First-principles data

At the r²SCAN level, a hydroxyl's H at an O vacancy holding two H (charge +2) in amorphous indium gallium zinc oxide with an atomic ratio of In:Ga:Zn = 5:1:3 (remark: such values missed their lab check, which had only other elements; a learned potential made the glass; some sites include a lasting rearrangement of the glass) shows a ²H quadrupole coupling e²qQ/h (C_Q), average magnitude over 6 sites of 0.218 MHz, a minimum magnitude of the ²H quadrupolar coupling constant C_Q over 6 sites of 0.144 MHz, a magnitude of the ²H NQCC C_Q, highest of 6 sites of 0.276 MHz, a 1σ scatter of absolute ²H C_Q values over 6 sites of 0.045 MHz, a mean absolute value of C_Q(H-2) over the 3 sites where its O neighbour is bonded to 3 In of 0.205 MHz and a site-averaged ²H NMR quadrupolar coupling magnitude C_Q (3 sites whose oxygen is bonded to 1 indium and 2 zinc neighbours) of 0.230 MHz.
According to HSE06 on r²SCAN geometries, an H on metal at an O vacancy holding one H (charge +1) in a-InZnO (In:Zn = 1:3) (remark: such values missed their lab check, which had only other elements; a learned potential made the glass; some sites aren't minima in HSE06; some sites include a lasting rearrangement of the glass) has a ²H quadrupole coupling e²qQ/h (C_Q), average magnitude over 21 sites of 0.051 MHz, a minimum magnitude of the ²H quadrupolar coupling constant C_Q over 21 sites of 0.030 MHz, a magnitude of the ²H NQCC C_Q, highest of 21 sites of 0.093 MHz, a 1σ scatter of absolute ²H C_Q values over 21 sites of 0.016 MHz, a mean ²H abs(C_Q), 7 sites bonded to 1 In and 1 Zn of 0.060 MHz and a mean ²H abs(C_Q), 3 sites bonded to 1 In and 2 Zn of 0.044 MHz.